First-principles data

HISS gives In$_{2}$Zn$_{2}$MgO$_{6}$ in R3m (-2% biaxial strain in the (11-20) plane) a calculated band gap of 3.32 eV.
DFT-PBEsol predicts that dimolybdenum nitride (Mo$_{2}$N) in P-31m has a lowest optical phonon at the zone centre (negative if imaginary) of 142.8 cm⁻¹.